silicon, defect pair of carbon at an interstitial site and oxygen at an interstitial site, in its lowest form at each charge by HSE06 => shift of the defect formation energy on -1.5% hydrostatic volume change, q = +1, Fermi level pinned at the valence band maximum 156 meV, shift of the defect formation energy on +1.5% hydrostatic volume change, q = +1, Fermi level pinned at the valence band maximum -149 meV, change in defect formation energy at -2% biaxial strain in the (001) plane, most favorable orientation, charge state +1, Fermi level at the VBM 4 meV, change in defect formation energy at +2% biaxial strain in the (001) plane, most favorable orientation, charge state +1, Fermi level at the VBM -257 meV, change in defect formation energy at -1% strain under uniaxial stress along [110] for charge state +1, most favorable orientation, Fermi level at the VBM 24 meV, change in defect formation energy at +1% strain under uniaxial stress along [110] for charge state +1, most favorable orientation, Fermi level at the VBM -119 meV